entrance-channel complex of the gas-phase ScHCl2 + AlH3 → ScH2Cl + AlH2Cl exchange reaction, singlet | ωB97X-D3(BJ) | Sc–Cl distance (bond broken in the reaction) 2.27 Å | Sc-Cl Mayer bond order (bond broken by the reaction) 1.10 | Al–H distance (bond broken in the reaction) 1.72 Å | Al-H Mayer bond order (bond broken by the reaction) 0.48 | Sc-H bond distance (bond that forms during the reaction) 1.95 Å | Sc-H Mayer bond order (bond formed by the reaction) 0.47
reaction of Sc(CH3O)Cl2 with CH3OH to form Sc(CH3O)2Cl and HCl in the gas phase | ωB97X-D3(BJ) | first reactant's reacting Sc–Cl bond length 2.30 Å | BO_Mayer(Sc–Cl) of the reacting bond in reactant 1 1.00 | atomic charge of Sc in the first reactant from Hirshfeld population analysis 0.74 e | H–O interatomic distance for the bond undergoing reaction in the second reactant 0.96 Å | H-O Mayer BO (reacting bond, reactant 2) 0.98